First-principles data

The point defect Ni_Ga in wurtzite GaN (charge -1, spin 1, about C1 symmetry, nucleus: Ni with 4 N at 2.01 to 2.03 Å, part of the defect and with the most spin) was studied in PBEsol on HSE06 geometries (remark: transition-metal guests' couplings missed their lab check; the orbital term is left out, and may be large), where its axial ⁶¹Ni hyperfine coupling b (A∥ = a + 2b) equals 15.8 MHz. The point defect Ni_i in monoclinic HfO2 (charge -1, spin 1/2, about C1 symmetry, nucleus: Ni with 3 O at 1.94 to 2.14 Å and 5 Hf at 2.56 to 2.71 Å, part of the defect and with the most spin) was studied in PBEsol on HSE06 geometries (remark: transition-metal guests' couplings missed their lab check; this charge is never the stable one; the orbital term is left out, and may be large), where its axial ⁶¹Ni hyperfine coupling b (A∥ = a + 2b) equals 30.1 MHz. An Al_Si-Ni_i pair in diamond cubic Si (Fd-3m) (charge 0, spin 1/2, about Cs symmetry, nucleus: Ni with 5 Si at 2.31 to 2.38 Å and 1 Al at 2.36 Å, part of the defect and with the most spin) was studied in HSE06 hybrid DFT (remark: transition-metal guests' couplings missed their lab check; the orbital term is left out, and may be large), where its axial ⁶¹Ni hyperfine coupling b (A∥ = a + 2b) equals 47.0 MHz.